First-principles data

compound  case  theory  remark  bond length N-H [Å]  bond length N-Ta [Å]  hydrogen-bond length from H to its acceptor (accepted from N) [Å]  height above the adsorbate-free surface's top heavy atom [Å]
θ-TaN(0001), with a full layer of NH in the places of the next N  N atom (in Cl3H2NTa; bonded to 2 H and Ta; accepting an H bond from N) of the adsorbed product of the step N-TaCl4* + NH2 → N-TaCl3(NH2)* + Cl (earlier: TaCl5 binds at N-H and loses Cl as HCl), areal coverage of 1.12 per square nanometer  r2SCAN+rVV10  an idealized termination; the product may have lower forms  1.01  2.01  1.99  2.7